Simulation summary

formula  system  method  remark  result
a-SiO2 with a surface OH coverage of 4.1 per nm²  tricarbonyl(1,3-cyclohexadiene)ruthenium adsorbed, A = 1.45 nm² per cell  r2SCAN+rVV10  one patch of a glass that a learned potential made; the slab has a lower form  minimum O(molecule)–H(surface) distance 1.79 Å; Q_Bader(adsorbate) 0.03 e
amorphous Si3N4 film surface with NH2 and NH site densities of 4.3 and 4.3 nm⁻², respectively  MoO2Cl2 adsorbed on a full inhibitor layer of hexafluoroacetylacetone (enol) (bound by Hhfac + NH2* → C5HO2F6* + NH3; 1.7 per nm²), less one molecule per cell,, A = 1.16 nm² per cell  r2SCAN+rVV10  one patch of a glass that a learned potential made; the slab has a lower form  minimum O(molecule)–H(surface) distance 2.13 Å; minimum Cl(molecule)–H(surface) distance 2.42 Å; minimum Mo(molecule)–N(surface) distance 2.27 Å; Mo height of the precursor above the pristine layer's top heavy atom -2.0 Å; Q_Bader(adsorbate) -0.21 e